With r2SCAN+SOC, we obtain for a neutral He interstitial in Bi2AsTe (R-3m) (32-atom cell) a near-Fermi-level density of states (DOS, window half-width ≈ 0.4 eV) of 0.455 states/eV per atom.

Calculations on the (11-20) surface of karelianite (vanadium sesquioxide) (d_slab = 4.8 Å) with HISS (remark: doubtful) yield an electron affinity of 3.9 eV.

Calculations on Ta6Ru7 (R-3m) with PBEsol yield an enthalpy of formation of -0.2 eV per atom.

With r2SCAN, we obtain for the (311) surface of blue gold (In2Au) (d_slab = 7.9 Å) a mean nearest-neighbour (NN) spacing of 2.765 Å, a film thickness t from the outermost nuclear positions of 6.717 Å and a minimum atomic pair distance r_min of 2.723 Å.

With HSEsol, we obtain for intermetallic BaMn2Bi2 (I4/mmm, No. 139) (remark: not the ground state) a calculated energy gap of 0.0 eV.

With PBEsol, we obtain for CsCuS (cesium copper sulfide) (Cmcm, No. 63) an arithmetic mean of the Voigt and Reuss shear moduli of 7.01 GPa, a VRH-averaged elastic modulus E of 18.61 GPa, a ν_H of 0.327, an isotropic aggregate V_P of 2.646 km/s and an aggregate shear-wave velocity V_S of 1.341 km/s.

Calculations on Cu8Ca2Sb3As (Amm2, No. 38) with r2SCAN yield an enthalpy of formation of -0.3 eV per atom.

Calculations on the (100) surface of La4Sn2O (I4/mmm) (9.6 Å film) with HSE06 (remark: doubtful: it includes the strain energy of another functional's geometry) yield a surface formation energy of 0.9 J/m2.